Calculated properties

compound; symmetry; system; method; remark; result
Heusler TiCu2Al; -; Hf_{Ti}, 1 in 8; r²SCAN; -; "lattice parameter a 6.005 Å; doped-site bond distance d_avg, averaged over the 8 nearest neighbours 2.661 Å; change in average atomic volume 1.209 %"
KNa2P; -; (110) film, about 8 Å thick (on the ordered crystal's own axes), with Li for the outermost Na; PBEsol+D3(BJ); -; theoretical minimum direct band gap 0.296 eV
SrAg5In; I-4m2; -; GGA-PBEsol; -; "C33 143.0 GPa; C44 16.06 GPa; ν_H 0.363; longitudinal sound velocity v_l (polycrystalline) 3.546 km/s; v_t (polycrystal) 1.646 km/s; Debye temperature (elastic) 202.5 K"
LaIr2Al3; Cmcm, orthorhombic; -; r2SCAN+SOC; -; density of states N(E) averaged over approximately E_F ± 0.4 eV 0.444 states/eV per atom
(10-11)-oriented PtCu6 surface; R-3, rhombohedral; 12.9 Å film; HSE; -; theoretical bandgap energy 0.00 eV
(110)-oriented half-Heusler TiRhSb surface; -; 6.4 Å film; HSE; -; electron affinity (EA) 3.95 eV
Cs2Ga2As2O; -; thin (110)-oriented layer, about 8 Å thick (on the ordered crystal's own axes), with Rb for the outermost Cs; HSE; -; theoretical minimum direct band gap 2.024 eV
(100)-oriented Ti6C2N surface; P42/mnm, tetragonal; 9.9 Å film; HSE; -; electron work function 2.89 eV
CuAg3N4C4O4; P-1, triclinic; -; rev-vdW-DF2; -; median energy of optical transitions 4.966 eV
InGaAs2; Pmm2, orthorhombic; Cd_{In} (site 1 of 2), 1 in 6; HSE; -; substitution energy 1.06 eV
(010)-oriented Li3AlGa2O6 surface; Cm, monoclinic; 9.2 Å film; r²SCAN; -; surface energy σ 0.89 J m⁻²
(110)-oriented MnAu2Ga surface; Fm-3m, cubic; 6.7 Å film; r²SCAN; -; surface energy σ 0.84 J m⁻²
As3Se2; R-3m, rhombohedral; P_{As} (3-fold site), 1 in 21; r2SCAN+D3(BJ); -; density of states N(E) averaged over approximately E_F ± 0.4 eV 0.397 states/eV per atom
HgZn2S3; R3, rhombohedral; -; N12-SX; -; "theoretical max. energy gap near E_F 2.122 eV; theoretical gap between the highest occupied and lowest unoccupied levels 2.122 eV"
RbKH2I4; I422; -; GGA-PBEsol; -; "hole conductivity effective mass (directional harmonic mean) 0.731 m_0; Hill-averaged shear modulus G_H 5.26 GPa; isotropic Young's modulus in the Voigt–Reuss–Hill (VRH) scheme 13.51 GPa; Γ-point frequency of the computational cell's topmost phonon branch 942.7 cm-1; energy relative to the composition-weighted average of KHI2 and RbHI2 in their I4/mcm forms 2.020 meV per atom; ν_H 0.284"
Pd3In7; Im-3m, cubic; Pt_{Pd}, 1 in 12; r²SCAN; -; "lattice parameter a 9.500 Å; doped-site bond distance d_avg, averaged over the 9 nearest neighbours 2.806 Å; change in average atomic volume 0.020 %"
Y4AsPSe2; P2/m, monoclinic; neutral Se_{As}, 32-atom cell; r²SCAN; -; "average outward breathing displacement of the defect's nearest neighbours 0.047 Å; greatest distance moved by any host atom 0.051 Å"
BaTa6O16; Amm2, orthorhombic; P_{O} (site 4 of 10), 1 in 32; r2SCAN+D3(BJ); -; "net μ_spin per cell 1 μB; max. atomic spin moment m_s 0.481 μB"
TaNb2VC2; P3m1, trigonal; -; GGA-PBEsol; -; "Hill-averaged shear modulus G_H 94.38 GPa; isotropic Young's modulus in the Voigt–Reuss–Hill (VRH) scheme 250.1 GPa; C11 447.1 GPa; C12 145.2 GPa; C13 131.1 GPa; C33 435.0 GPa"
IrIn3; Pnma; (110) surface, 11.1 Å film; HSE; -; electron work function 4.17 eV
Ti3MoCu2; P4/mmm; (110) surface, 8.9 Å film; vdW-DF3-opt1; -; electron work function 4.55 eV
Zr6Ga2Al; -; thin (10-10)-oriented layer, about 13 Å thick (on the ordered crystal's own axes), with Si for the outermost Ga; LDA; -; theoretical bandgap energy 0.00 eV
Nb2Cu3Al; P63/mmc, hexagonal; Hf_{Nb}, 1 in 12; HSE; -; substitution energy -0.35 eV
Cu2ZnSnS4; I-42m, tetragonal; Ti_{Cu}, 1 in 8; HSE; doubtful: the moment doesn't fit the electron count, so bands are partly filled on this k-mesh; "theoretical max. energy gap near E_F 0.474 eV; theoretical gap between the highest occupied and lowest unoccupied levels 0.000 eV; net μ_spin per cell 2.25 μB; max. atomic spin moment m_s 1.466 μB"
Ba2AgIn7; P-4m2; -; HSEsol; -; density of states N(E) averaged over approximately E_F ± 0.4 eV 0.326 states/eV per atom
Ti2WMoTe8; P-6m2, hexagonal; neutral Te_{W}, 48-atom cell, from the pure elements; HSE; doubtful: it includes the strain energy of another functional's geometry; defect formation enthalpy ΔH_f 3.01 eV
Sr2PdIn2; -; thin (001)-oriented layer, about 11 Å thick (on the ordered crystal's own axes), with Ga for the outermost In; TASK; -; electron work function 2.30 eV
Si2SSe3; Cm, monoclinic; As_{Se} (site 3 of 3), 1 in 18; LDA; -; "net μ_spin per cell 1 μB; max. atomic spin moment m_s 0.714 μB"
V5Mo; C2/m, monoclinic; -; HSE; -; theoretical bandgap energy 0.00 eV
Ti2WSi2; -; thin (101)-oriented layer, about 11 Å thick (on the ordered crystal's own axes), with Nb for the outermost Ti; GGA-PBEsol; -; "average nearest-neighbor distance ⟨d_NN⟩ 2.458 Å; height difference Δz between the highest and lowest atoms 10.02 Å; d_NN between a substituted site and the rest of the film 2.456 Å"
PuO2; Fm-3m; Cl substituting for O, 1 in 16; GGA-PBEsol; doubtful; substitution energy 4.34 eV
VO2; Cmcm, orthorhombic; -; r²SCAN; -; "density of states N(E) averaged over approximately E_F ± 0.4 eV 0.409 states/eV per atom; spin polarization ratio near the Fermi energy 99.94 %; max. atomic spin moment m_s 1.754 μB"